Simulation summary

PET-OMat-S (machine-learned potential) gives the (112̄0) surface plane of Ti₂PtAgAl₂ (P6̄m2, #187) (4.4 Å thick layer) a specific surface energy of 1.42 J/m².

PET-OMAD-S (machine-learned potential) gives the (100) surface of YTaAl (P4/nmm) (8.1 Å film) a specific surface energy of 1.59 J/m².

rMS-RPBEl gives the (100) surface plane of MgHf₂Ni₂ (P4/mbm, #127) (14.4 Å thick layer) (remark: doubtful: it includes the strain energy of another functional's geometry) a specific surface energy of 1.95 J/m².

HSE12s gives the (110) surface of MgSc4Al5 (P4/mmm) (8.9 Å film) (remark: doubtful: it includes the strain energy of another functional's geometry) a specific surface energy of 1.15 J/m².

MACE-MPA-0 (machine-learned potential) predicts that the (100) surface plane of Ir₃Ni (I4/mmm, #139) (7.5 Å thick layer) has a specific surface energy of 2.58 J/m².

PBEsol gives the (112̄0) surface plane of ScVB₄ (P6/mmm, #191) (9.1 Å thick layer) a specific surface energy of 3.58 J/m².

HSE06 predicts that the (110) surface plane of A15 tungsten (4.4 Å thick layer) (remark: doubtful: it includes the strain energy of another functional's geometry) has a specific surface energy of 3.93 J/m². As measured, W (bcc, Im-3m) has a mean surface energy of 2.8 J/m².

r2SCAN+rVV10 gives the (101̄0) surface plane of LaPdPb (P6̄2m, #189) (13.4 Å thick layer) a specific surface energy of 1.24 J/m².

r2SCAN+D4+SOC predicts that the (010) surface plane of Ba₄SrAu (P2₁/m, #11) (12.5 Å thick layer) (remark: doubtful: it includes the strain energy of another functional's geometry) has a specific surface energy of 0.38 J/m².

PBEsol predicts that the (100) surface plane of SrZn₂Al₂ (I4/mmm, #139) (8.4 Å thick layer) has a specific surface energy of 1.08 J/m².

HSE06 predicts that the (101̄0) surface plane of Ca₃PtAl₃Sn₂ (P6̄2m, #189) (12.5 Å thick layer) (remark: doubtful: it includes the strain energy of another functional's geometry) has a specific surface energy of 0.90 J/m².

MS0 gives the (100) surface plane of TaMo (C2/m, #12) (15.9 Å thick layer) (remark: doubtful: it includes the strain energy of another functional's geometry) a specific surface energy of 3.09 J/m².

MACE-MPA-0 (machine-learned potential) predicts that the (100) surface plane of copper iron tin sulfide (Cu₂FeSnS₄) (I4̄2m, #121) (8.1 Å thick layer) (remark: not the ground state) has a specific surface energy of 0.61 J/m².

PBEsol predicts that the (010) surface of RuRhPtAl3 (Amm2) (6.2 Å film) has a specific surface energy of 2.22 J/m².

PBEsol predicts that the (100) surface of SmNi2B2C (I4/mmm) (7.2 Å film) has a specific surface energy of 2.08 J/m².

r²SCAN predicts that the (101̄0) surface plane of α-uranium(VI) oxide (P3̄m1, #164) (16.3 Å thick layer) has a specific surface energy of 0.73 J/m².